First-principles data

r2SCAN-D4//ωB97X-D3(BJ) gives the gas-phase dissociation Hf(NH2)3(NMe2) → Hf(NH2)2(NMe2) + NH2 (remark: not checked against measurements) a 0 K bond dissociation energy of 4.34 eV.
DD-PBE0 on r2SCAN geometries predicts that an extra Fe atom in amorphous SiO2 (mean over cells' lowest sites) (remark: not checked against measurements; a learned potential made the glass) has a (+3/+2) charge transition level above the VBM of 0.96 eV, a (+2/+1) charge transition level above the VBM of 5.84 eV, a (+1/0) charge transition level above the VBM of 6.25 eV and an acceptor ionization energy (0/-1) of 8.82 eV.
RPBE//r2SCAN+rVV10 gives butanethiol adsorbed on Ta(110) (clean surface) (1.23 nm² cell) (remark: not checked against measurements) an adsorption energy for molecular (undissociated) adsorption, negative if favourable of -0.79 eV.
r2SCAN with HSE06 band edges gives substitutional P on the Ga site in CuAu-ordered Ga0.5Al0.5As (an ordered alloy) a (+2/+1) charge transition level above the VBM of 0.67 eV, a (+2/+1) charge transition level below the CBM of 1.18 eV, a (+1/0) charge transition level above the VBM of 1.11 eV, a donor ionization energy (+1/0) of 0.73 eV, an acceptor ionization energy (0/-1) of 1.62 eV and a (0/-1) charge transition level below the CBM of 0.22 eV.
r2SCAN on HSE06 geometries gives Ge on Si's site next to a vacancy of Si in diamond cubic Si [Fd-3m] (charge +1, spin 1/2, about Cs symmetry, nucleus: Si with 4 Si at 2.36 Å, 5.92 Å from the atom with the most spin, mean of 2 alike) (remark: sensitive to the k-mesh; the isotropic part lacks core polarization) a Si-29 contact hyperfine constant of -12.5 MHz and an axial component b of the ²⁹Si hyperfine tensor (A∥ = a + 2b) of -1.85 MHz.
ωB97M-V//ωB97X-D3(BJ) predicts that the gas-phase dissociation NbO(NH2)⁺ → Nb(NH2)⁺ + O (remark: not checked against measurements; unsure, as CCSD(T) disagrees) has a dissociation energy (T = 0 K) of 6.82 eV.
transition-state theory on optB88-vdW//r2SCAN+rVV10 gives the reaction MoCp2H2 → MoH2(C5H5)* + C5H5* (MoCp2H2 = bis(cyclopentadienyl)dihydridomolybdenum) at a full inhibitor layer of acetylacetone (enol) (bound by Hacac → C5H7O2* + ½ H2; 3.4 per nm²) on TiN (100), bare (1.78 nm² cell, gas at 10 Pa) (remark: not checked against measurements; a structure isn't fully relaxed; from a constrained structure, not a true saddle; the final products' energy is unknown; with estimated vibrations) a log10 of the net turnover frequency in s⁻¹ at 150 °C, neglecting competing reactions of -56.1, a log10 of the net turnover frequency in s⁻¹ at 250 °C, neglecting competing reactions of -45.5 and a log10 of the net turnover frequency in s⁻¹ at 350 °C, neglecting competing reactions of -38.3.
harmonic transition-state theory on r2SCAN+rVV10//rev-vdW-DF2 predicts that the reaction Ru(chd)* → Ru* + chd* on Ru(0001) precovered with 1.9 C6H6 per nm² (1.59 nm² cell, chd: 1,3-cyclohexadiene) (remark: the same calculation in rev-vdW-DF2 missed its lab check on clean surfaces' barriers; the saddle is mainly another motion than the bond's breaking) has a log10 k_f(200 °C) in s⁻¹ of -12.7, a log10 k_f(300 °C) in s⁻¹ of -8.4, a log10 k_f(400 °C) in s⁻¹ of -5.4 and a log10 of the reverse rate coefficient in s⁻¹ per surface site at 300 °C, for unit coverages of the reacting species of -4.5.
r²SCAN predicts that the recoil ejection of Ge from the surface of bare Ge(111), with adatoms and rest atoms (2×2) (kick along the outward normal to the Ge atom, which has 3 Ge-Ge bonds to the surface and lies 0.73 Å below the highest atom, 1.66 nm² cell at 0 K) (remark: this method missed its lab check on differences between elements' cohesive energies) has an unrelaxed removal energy of neutral Ge (all atoms fixed) of 5.35 eV.
LAK on r2SCAN geometries predicts that a Ga atom (neighbours O at 1.82, 1.84, 1.87 and 1.93 Å; nearest metal Zn at 2.98 Å; 4.17 Å from the defect) at an O vacancy (charge +1; the missing O was bonded to 1 In, 1 Ga and 1 Zn; nearest metals Ga at 1.7 Å, In at 2.1 Å, Zn at 2.4 Å, In at 3.5 Å and In at 3.5 Å) in amorphous InGaZnO_x (In/Ga/Zn molar ratio 1/1/4) (remark: a learned potential made the glass; it may ionize in a larger cell; this form is never the stable one in HSE06) has a s contribution to the local spin moment in the PAW sphere of 0.003 electrons, an atomic p spin population (PAW sphere) of 0.003 electrons and an on-site d spin population (PAW sphere) of 0.001 electrons.
r²SCAN gives a Ga atom (bonded to 4 O; 3.93 Å from the defect) at an O vacancy holding one H (charge +1; as H on metal; the missing O was bonded to 4 Zn; nearest metals Zn at 1.8 Å, Zn at 2.0 Å, Zn at 2.5 Å, Zn at 3.0 Å and Ga at 3.0 Å) in a-Ga-Zn-O (cation ratio Ga:Zn = 1:2) (remark: not checked against measurements; a learned potential made the glass; without the cell's charged background, about 0.2 eV higher per unit of positive charge; with the core hole its sign may differ) an initial-state chemical shift of the Ga 1s binding energy from its mean in the defect-free film of -0.36 eV and a Ga 1s BE shift (initial state only, same atom, defective minus pristine) of 0.24 eV.
r2SCAN+rVV10 on rescaled PBEsol geometries predicts that the (501) surface of Ir [Fm-3m] (unreconstructed, vicinal to (100)) (remark: not checked against measurements) has a specific surface energy of 3.67 J/m2.
HSE gives polar orthorhombic (Pca21) HfO2 with In on 18.8% of the cation sites and compensating vacancies on 4.69% of the O sites (stress-free, one quasi-random Hf26In6O61 cell, single domain, axis 1 the long one and 3 along the polarization as counted from fluorite) (remark: not checked against measurements; the polar phase is strongly distorted) a C11 of 319 GPa, a C22 of 378 GPa, a C33 of 391 GPa, a C23 of 128 GPa, a C13 of 96 GPa and a C12 of 119 GPa.
r²SCAN gives wurtzite-structure AlN containing 33.3 at.% zinc and 16.7 at.% vanadium relative to total cations (stress-free, one quasi-random Al24Zn16V8N48 cell) (remark: not checked against measurements) a cell parameter a of 3.172 Å and a unit-cell edge c of 5.072 Å.
ωB97X-D3(BJ) predicts that gaseous WCl2⁻ (quartet, anion of: tungsten dichloride) (remark: a ground state's spin is unsure) has a Hirshfeld charge q(W) of -0.28 e, a q_Hirshfeld per Cl atom of -0.36 e, a Hirshfeld spin population on the W atom of 2.83 and a Hirshfeld ρ_s per Cl atom of 0.09.
r2SCAN+rVV10 gives an unsupported 6-cation-layer (001) slab cleaved from ferroelectric o-ZrO2 (Pca21) (polar axis c, 1×2 cell, with 1 × (OH⁻ added on the positive face and H⁺ added on the negative face) per 53 Å² cell) (remark: not checked against measurements; sensitive to the arrangement of H; the k-mesh can miss a band edge) an ionization energy (IE) of the surface toward which the polarization points of 8.03 eV, an E_vac − E_VBM at the negative polar surface of 6.81 eV, an E_ea (positively polarised face) of 4.05 eV, an electron affinity (negative polarization face) of 2.83 eV and a theoretical band gap (counting any surface states) of 3.98 eV.
RPBE//rev-vdW-DF2 predicts that the AlH(CH2CHCH2)* fragmentation step giving AlH* + CH2CHCH2* on a NiAl(110) slab with an Al/Ni mixed termination (remark: this method puts whole depositions too far uphill) has a surface reaction energy ΔE, each adsorbate in its own cell of 0.63 eV.
r2SCAN + harmonic transition-state theory predicts that non-defect O atom near the interface of a-In3GaZn2O8 with an a-Al2O3 overlayer (0.1 Å into the amorphous In3GaZn2O8 from interface 1, total charge +1, reaction: O-H → H on another O, sought towards the channel's middle) (remark: one path at one site in one model; only H's modes are counted; no tunnelling; not checked against measurements) has a hydrogen-to-deuterium isotope effect on the forward reaction rate at 125 °C of 3.5, a hydrogen-to-deuterium isotope effect on the forward reaction rate at 400 °C of 2.2, a reverse-rate isotope ratio, H over D, at T = 125 °C of 3.5 and a reverse-rate isotope ratio, H over D, at T = 400 °C of 2.3.
r²SCAN gives t-Hf0.5Zr0.5O2:Al (P42/nmc) with 6.25% Al on the cation sublattice and 1.56% charge-compensating V_O on the O sublattice (clamped to the polar phase's (111) plane at +3% biaxial strain, in its own lowest orientation, one quasi-random Hf15Zr15Al2O63 cell) (remark: not checked against measurements; the tetragonal cell is distorted, and is tetragonal only on average) a min(a_pc, b_pc, c_pc) of 5.100 Å, a pseudocubic lattice parameter b_pc, with a_pc ≤ b_pc ≤ c_pc of 5.115 Å and a longest cell edge in the pseudocubic setting of 5.252 Å.
r2SCAN+rVV10 predicts that aniline adsorbed on fluorinated β-Ga2O3(010), with 2.9 terminal F and 8.7 bridging F per nm² (coverage 0.73 per nm², intact) (remark: the surface is metastable, as it has a lower form; a bond of the surface opens) has a q_ads (Bader, net) of 0.26 e and an adsorbate-induced shift of the vacuum level of -0.63 eV.
RPBE predicts that near-interface oxygen vacancy in a-SiO2/a-InGaZnO4 (6.3 Å into the amorphous InGaZnO4 from interface 2, total charge 0, reaction: the O vacancy + H2 → 2 H on its cations) (remark: one path at one site in one model; the products have a lower arrangement; not checked against measurements) has a backward barrier of 0.44 eV.
r2SCAN on r2SCAN+rVV10 geometries predicts that one HF molecule in amorphous SiO2 of low density (at one cell's lowest site, centred 2.7 Å from the nearest atom of the undisturbed glass, closest contact H to O 1.76 Å) (remark: not checked against measurements; the glass is a bond-switching model) has an incorporation energy E_inc (free-gas reference, negative means bound) of -0.34 eV.
B2GP-PLYP-D3(BJ)//ωB97X-D3(BJ) predicts that gaseous SbFCl (name: chlorofluoroantimony) (remark: not checked against measurements) has a vertical IE of 8.50 eV, a first adiabatic ionization energy of 8.43 eV and a vertical electron affinity EA_v of 1.37 eV.
RPBE ΔSCF on r2SCAN+rVV10 geometries gives a C atom (in CO; bonded to O, and to Ru of the surface; one of 2 alike) of reacted dicobalt hexacarbonyl tert-butylacetylene (split into C10H9Co2O4 (on Al and Ru), 2 × CO (on Ru) and H (on Ru)) on clean RuAl(110) slab (coverage 1.00 per nm²) (remark: its lab check passed, but had no case like this; other products may be lower) a C 1s BE (vs. E_F, one-point calibration to experiment) of 285.57 eV.
HSE06-D3//r2SCAN+rVV10 predicts that N adatom on clean α-Al2O3(0001) (coverage 0.73 per nm²) (remark: not checked against measurements) has an adsorption energy (negative if bound) of -0.95 eV and an adsorption energy E_ads, with ½ E(N2) as the adsorbate reference of 3.95 eV.
r2SCAN+rVV10 gives one Sb atom on free-standing pristine monolayer 1H-MoS2 (where it lands, in a periodic sheet of 81 atoms) an E_HOMO vs. vacuum level on the side with the atom of -4.89 eV and an energy of the lowest unoccupied state referenced to the atom-side vacuum level of -4.43 eV.
r²SCAN predicts that rocksalt NiH has a unit-cell edge length a of 3.679 Å. When it is measured, a = 3.74 Å (NaCl type).
transition-state theory on rev-vdW-DF2//r2SCAN+rVV10 gives the reaction N2H4(g) → N2H3* + H* (dissociative adsorption; N2H3 goes to the Ga adatom and H to the N rest atom) at an adatom and the nearest rest atom (bare Ga and bare N) on clean GaN(000-1)-2×2 with Ga adatoms (1.05 nm² cell) (remark: r2SCAN+rVV10 missed its lab check on barriers) a log10 k (s⁻¹) for barrier crossing from the adsorbed state, 700 °C of 11.9, a log10 k (s⁻¹) for barrier crossing from the adsorbed state, 900 °C of 12.1 and a log10 k (s⁻¹) for barrier crossing from the adsorbed state, 1100 °C of 12.2.
r2SCAN + spin-orbit coupling + Boltzmann transport with a constant mean free path predicts that NbIrSi [Pnma, orthorhombic] (r2SCAN structure, axes b < a < c) (remark: not checked against measurements) has a relative resistivity change in a transverse magnetic field (orbital effect, averaged over three axes, B times mean free path of 100 T nm) of 1.9 %, a relative resistivity change in a transverse magnetic field (orbital effect, averaged over three axes, B times mean free path of 1000 T nm) of 76 %, an ordinary (orbital) longitudinal magnetoresistance averaged over three axes at a field–mean-free-path product of 100 T nm of 0.63 % and an ordinary (orbital) longitudinal magnetoresistance averaged over three axes at a field–mean-free-path product of 1000 T nm of 17 %.
r2SCAN+rVV10 predicts that a surface Al atom (bonded to 9 Al, and to Ti of the adsorbate; level with the adsorbate-free surface's top heavy atom; one of 2 alike) beside intact adsorbed TiCl4 on bare Al(111) (coverage 0.91 per nm²) has a minimum Al–Al bond length of 2.79 Å, an upper end of the Al–Al bond-length range of 2.94 Å and a length of the Al-Ti bond to the adsorbed species of 2.72 Å.
r²SCAN predicts that V_HfV_Al in HfAl [Cmcm, orthorhombic] (remark: not checked against measurements) has a binding energy E_b (positive means attraction) for Al vacancy and Hf vacancy of 0.66 eV.
r²SCAN predicts that substitutional Ti on the Ga site in CuAu-I ordered In0.5Ga0.5As [P-4m2, tetragonal] (In and Ga in alternate (001) planes (the real alloy is mostly random), charge +1) (remark: such values missed their lab check, which had only other elements; one k-point can split like atoms by about 0.3 eV) has an average change in indium 3d binding energy from its perfect-crystal value for 8 atoms 4.2 Å from the defect center (initial-state approximation) of 0.28 eV and an average change in gallium 2p binding energy from its perfect-crystal value for 4 atoms 4.2 Å from the defect center (initial-state approximation) of 0.23 eV.